First-principles data

Compound  Space group  System  Theory  Remark  Result  measured
W$_3$MoSe$_4$Te$_4$  Pmm2  +2% [001] uniaxial strain  PBE+D3(BJ)  -  average volume per atom 22.5 Å3/atom  -
SnSi$_3$  P3m1  -  PBE  without LO-TO splitting  highest phonon wavenumber at q = 0 (without LO–TO splitting) 454 cm⁻¹  -
vanadium pentoxide (V$_2$O$_5$)  -  two-dimensional (2D) nanosheet  HSEsol  -  conduction band minimum below the vacuum level 7.00 eV  -
WTiSi2  Pmc21  -1.5% uniaxial strain along [010]  PBEsol  -  calculated band-gap energy 0.00 eV  -
palladium ditelluride (PdTe$_2$)  P$\bar{3}$m1  -  vdW-DF-cx  doubtful: it includes the strain energy of another functional's geometry  formation energy -0.27 eV/atom  formation enthalpy = -75.75 kJ/mol (298.15 K, solution calorimetry)
Ag$_2$PdAl  P3m1  at 2.5 GPa  rev-vdW-DF2  doubtful  mean Fermi speed 7.542 10⁵ m/s  -
WNbVSi6  P2  -2.4% uniaxial strain along [001]  PBE  -  density of states N(E) averaged over approximately E$_F$ ± 0.2 eV 0.398 states/eV per atom; E$_{strain}$ 9.088 meV per atom; σ$_{uniaxial}$ (tensile > 0) -8.815 GPa  -
Hf$_4$NbN$_5$  I4/mmm  +3% isotropic strain within the (001) plane  PBEsol  -  out-of-plane strain normal to (001) -1.114 %  -
Li$_2$ZnTiO$_4$  P$\bar{6}$m2  -  PET-OMat-S (machine-learned potential)  -  elastic modulus C$_{44}$ 66.20 GPa  -
ScInN$_2$  R$\bar{3}$m  +1% isotropic strain within the (10$\bar{1}$0) plane  MACE-MPA-0 (machine-learned potential)  -  softest optical mode frequency at q = 0 (negative if unstable) 82.91 cm⁻¹  -
YScAl2O6  Imm2  -  PBEsol  -  average volume per atom 9.8 Å3/atom  -
ZrTi3O8  P-4m2  -  PBEsol  -  calculated band-gap energy 1.92 eV  -